Within DFT-r2SCAN, VSiO4 (I41/amd, #141) is found to have a G of 118 GPa and a tensile modulus of 301 GPa.
BaPbF6 (R-3m) was studied in DFT-r2SCAN, where its G equals 22 GPa and its tensile modulus equals 57 GPa.
Within DFT-r2SCAN, Sn4IrLi (I4/mcm, #140) is found to have a G of 56 GPa and a tensile modulus of 137 GPa.
nickel monoboride (NiB) (Cmcm, #63) was studied in DFT-PBE, where its G equals 110 GPa and its tensile modulus equals 289 GPa.
Within DFT-r2SCAN, Sn3Pb2Te5 (R-3m, #166) is found to have a G of 28.9 GPa and a tensile modulus of 71 GPa.
Within DFT-PBE, PtIrPrB (P3212, #153) (spin polarization neglected) is found to have a G of 42 GPa and a tensile modulus of 116 GPa.
half-Heusler FeVSb was studied in r2SCAN+rVV10, where its G equals 52 GPa and its tensile modulus equals 126 GPa.
Within DFT-r2SCAN, antiperovskite Co3MgC (Pm-3m, #221) is found to have a G of 107 GPa and a tensile modulus of 269 GPa.
Lu3TlN (Pm-3m) was studied in DFT-r2SCAN, where its G equals 76.4 GPa and its tensile modulus equals 184 GPa.
Within r2SCAN+rVV10, HgTl2SiTe4 (C222, #21) is found to have a G of 13 GPa and a tensile modulus of 34 GPa.
Within DFT-r2SCAN, Be16Co6V (Fd-3m, #227) (spin polarization neglected) is found to have a G of 58.9 GPa and a tensile modulus of 157 GPa.
BaZnTl (P63/mmc) was studied in DFT-r2SCAN, where its G equals 18 GPa and its tensile modulus equals 46 GPa.